{"formula": "Al₇InP₈", "sg": "P3̄m1, No. 164", "xc": "GFN1-xTB (tight binding)", "remark": "doubtful: it includes the strain energy of another functional's geometry", "ΔH_mix relative to AlP (P63/mmc) and InP (P63/mmc) [meV per atom]": -82.39}